Compound & Symmetry & System & Functional & Workfunction [eV] \\
\hline
MgGa & I41/a & (310) facet & PBEsol & 3.75 \\